Computed values

| compound | symmetry | system | functional | remark | a_iso(²⁷Al) [MHz] | axial part b of the aluminum-27 hyperfine interaction (A∥ = A_iso + 2b) [MHz] |
|---|---|---|---|---|---|---|
| wurtzite aluminium nitride | P63mc, #186 | carbon on the nitrogen site, charge +1, spin 1, about C1 symmetry, nucleus: Al with 3 N at 1.84 to 1.87 Å and 1 C at 2.04 Å, 2.04 Å from the atom with the most spin | PBEsol on HSE06 geometries | the isotropic part lacks core polarization | -4.57 | 5.56 |